Calculated properties

Task: estimate the HSEsol result for a neutral vanadium-on-Zr antisite in ordered Hf₀.₅Zr₀.₅V₂ [F4̄3m] (24 atoms per supercell).
Answer: density of states within about 0.4 eV of the Fermi energy 1.512 states/eV per atom

Q: What does HISS give for Zn substituting for Co in Zr3Co4Ge4 [C2/m] (1 in 12)?
A: The density of states within about 0.4 eV of the Fermi energy is 0.301 states/eV per atom.

Task: estimate the r2SCAN+SOC result for Sn_Ga (12-fold site) in IrGa₂ [P6̄2m] (1 of 18 replaced).
Answer: density of states within about 0.4 eV of the Fermi energy 0.282 states/eV per atom

Q: What does DFT (PBEsol) give for Al substituting for Ge (site 3 of 7) in Ge7C [Pm] (1 in 28)?
A: The density of states within about 0.4 eV of the Fermi energy is 0.144 states/eV per atom.

Q: What does r2SCAN+rVV10 give for ScRhNiZn [F-43m]?
A: The density of states within about 0.4 eV of the Fermi energy is 0.448 states/eV per atom.

Task: estimate the HISS result for Ir_In in TiAl3-type Pd₃In (1 of 8 replaced).
Answer: density of states within about 0.4 eV of the Fermi energy 0.332 states/eV per atom

Q: What does MS1 give for Sn substituting for Sb in Sr3Pd4Bi2Sb2 [P-3m1] (16.7% Sn)?
A: The density of states within about 0.4 eV of the Fermi energy is 0.395 states/eV per atom.

Q: What does r2SCAN+SOC give for ZrPd₆Si₄ [P6̄m2]?
A: The density of states within about 0.4 eV of the Fermi energy is 0.377 states/eV per atom.

Q: What does r2SCAN meta-GGA give for Nb_Ta (site 2 of 3) in Ta₆Mo [I4/mmm] (1 of 30 replaced)?
A: The density of states within about 0.4 eV of the Fermi energy is 1.131 states/eV per atom.

Task: estimate the HSE06+D3(BJ) result for Br_Se (site 5 of 7) in Hf₃ZrSe₇Te [P3m1] (1 of 21 replaced).
Answer: density of states within about 0.4 eV of the Fermi energy 0.204 states/eV per atom

Task: estimate the r2SCAN+D3(BJ)-ATM result for Hf4C3Sb [P63/mmc] (remark: doubtful).
Answer: density of states within about 0.4 eV of the Fermi energy 0.323 states/eV per atom

Q: What does r2SCAN meta-GGA give for Hf_Zr (next to 2 N and 2 Ru) in Zr₄RuN₂ [Cmcm] (1 of 16 replaced)?
A: The density of states within about 0.4 eV of the Fermi energy is 0.449 states/eV per atom.